DFT results

compound, symmetry, method, wavelength at the reflectance minimum [nm], reflectance at the dip minimum [%]
Y₈As₃PTe₃, "R-3m, #166", r2SCAN+rVV10, 550, 22